DFT results

| Compound | Symmetry | System | Method | Remark | Result |
|---|---|---|---|---|---|
| CdSiP2 | I-42d | +1.5% uniaxial strain along [100] | DFT-LDA | - | atomic volume 20.5 A^3/atom |
| Ca7Be | P-6m2, no. 187 | - | DFT-LDA | doubtful: it includes the strain energy of another functional's geometry | formation energy 0.28 eV/atom |
| LiAg2Cu2 | Cmcm | - | r2SCAN+SOC | - | DOS within ~0.4 eV of EF 0.259 states/eV per atom |
| EuCoGe3 | I4mm, no. 107 | - | N12 | - | atomic volume 17.4 A^3/atom |
| ordered WS1.25Se0.75 | Pm, no. 6 | - | r2SCAN+rVV10 | - | theoretical Eg 0.00 eV |
| CoB | Pnma, no. 62 | (010) in-plane biaxial strain of +1.5% | DFT (PBEsol) | without LO-TO splitting | top zone-centre optical mode 744 1/cm |
| ordered Cd0.25Hg0.75Te | Amm2, no. 38 | under +5.4% shear between [001] and [100] | PBEsol+D3 | - | E(ε) − E(0) 5.810 meV per atom; τ_shear 1.099 GPa |
| FrK4Br5 | Immm, no. 71 | +2.4% axial strain in the [010] direction | HSEsol | - | theoretical Eg 5.14 eV |